beta-Ga2O3 (010) (clean surface), surface Ga atom (bonded to 3 O, and to Cl of the adsorbate; 0.2 Å below the adsorbate-free surface's top heavy atom) beside reacted HCl (split into Cl (on Ga) and H (on O)), surface concentration Γ = 0.73 nm⁻² by r²SCAN+rVV10 (remark: the surface is metastable, as it has a lower form; other products may be lower) → smallest bonded Ga–O distance 1.77 angstrom, longest Ga–O bond length 1.96 angstrom, Ga–Cl bond length to the adsorbate 2.14 angstrom